## NiB [Cmcm]
r²SCAN results
V$_{zz}$(Ni): 3.86 ×10²¹ V/m²
nickel electric field gradient (EFG) asymmetry parameter: 0.07
magnitude of the Ni quadrupole coupling constant: 15.1 MHz
highest nuclear quadrupole resonance frequency of nickel: 7.56 MHz
V$_{zz}$(B): 0.52 ×10²¹ V/m²
boron electric field gradient (EFG) asymmetry parameter: 0.64